Task: estimate the r²SCAN result for MgZnSi$_{2}$O$_{6}$ in R3.
Answer: lowest optical phonon frequency at Γ (imaginary shown as negative) 158.2 cm^-1

Q: What does r²SCAN give for CSi$_{7}$ in R3m?
A: The atomic volume is 17.7 Å³ per atom.

Task: estimate the PET-OMat-S (machine-learned potential) result for MgCdCu$_{2}$O$_{4}$ in Pm (applied [010]–[100] shear of +2.4%).
Answer: elastic strain energy 0.563 meV atom⁻¹ and shearing stress 0.557 GPa

Q: What does rev-vdW-DF2 give for ordered W$_{0.5}$Mo$_{0.5}$S$_{2}$ in P$\bar{3}$m1?
A: The crystal density is 6.292 g/cc, the average nearest-neighbor distance is 2.413 Å, the a is 3.170 Å, the c-axis lattice parameter is 24.75 Å and the average distance from the S site to its 3 nearest neighbors is 2.413 Å.

Task: estimate the LAK result for Cs2PbF6 in Fm-3m.
Answer: calculated smallest valence-to-conduction band gap at the same k-point 4.383 eV

Q: What does PBEsol give for NiAg2Cu4 in I4mm (-1.5% biaxial strain in the (001) plane) (remark: doubtful)?
A: The average in-plane stress (tensile positive) is -0.403 GPa.

Q: What does PET-OMAD-S+D3(BJ) (machine-learned potential) give for CuPt-ordered InP$_{0.5}$As$_{0.5}$ in R3m (-1.5% isotropic strain within the (0001) plane)?
A: The atomic volume is 25.5 Å³ per atom.

Q: What does LDA give for thallium calcium chloride (TlCaCl$_{3}$) in Pm$\bar{3}$m (at the lattice parameters of CsCaCl$_{3}$)?
A: The compression modulus is 29 GPa.

Task: estimate the PBEsol result for Ag$_{2}$GaAlS$_{4}$ in I$\bar{4}$.
Answer: elastic constant C$_{13}$ 63.85 GPa, elastic constant C$_{33}$ 86.92 GPa and elastic constant C$_{44}$ 26.27 GPa

Task: estimate the LDA result for CuZn3O4 in P3m1.
Answer: average DOS within approximately ±0.2 eV of the Fermi level 0.430 states/eV per atom and highest spin moment of any atom 0.000 μB

Task: estimate the PBEsol result for TaW$_{2}$N$_{3}$ in P$\bar{6}$2c (+1.2% isotropic strain within the (0001) plane).
Answer: calculated E$_{gap}$ 0.00 eV

Q: What does SevenNet-l3i5+D3(BJ) (machine-learned potential) give for ordered Mg$_{0.8}$Cd$_{0.2}$O in Immm (under an applied pressure of 2 GPa)?
A: The atomic volume is 10.1 Å³ per atom.

Task: estimate the PBEsol result for Mg$_{6}$GaSn in P4/mmm.
Answer: calculated E$_{gap}$ 0.00 eV

Q: What does LDA give for GeScInTe$_{4}$ in R3m?
A: The lowest optical phonon frequency at Γ (imaginary shown as negative) is 21.76 cm^-1.

Q: What does HSEsol give for a 2D slab of BiSbSeTe$_{2}$ (remark: doubtful)?
A: The ionization potential is 5.70 eV.

Q: What does PBEsol give for CoPt$_{2}$Ni$_{3}$ in Cm (+1.6% isotropic strain within the (100) plane)?
A: The average DOS within approximately ±0.2 eV of the Fermi level is 1.326 states/eV per atom, the spin polarization near the Fermi level is -68.05 %, the highest spin moment of any atom is 1.877 μB, the elastic strain energy is 5.662 meV atom⁻¹ and the average in-plane stress (tensile positive) is 4.349 GPa.